First-principles data

- Al$_3$ZnSr$_3$Ge$_2$ (space group No. 189): DFT-r2SCAN ρλ along the worst axis 31.6 ×10⁻¹⁶ Ω m²
- Pd2AgAs (space group P4/mmm): DFT-r2SCAN absorption cross section per unit volume of a small sphere in water from 400 to 700 nm 19 μm²/μm³, absorption cross section per unit volume of a small sphere in water from 700 to 1350 nm 4.7 μm²/μm³